Computed values

Compound	Space group	Theory	Frequency of ²⁰⁹Bi's highest NQR line [MHz]
calcium bismuth oxide Ca2BiO4	Pbam, orthorhombic	r2SCAN+rVV10	35.5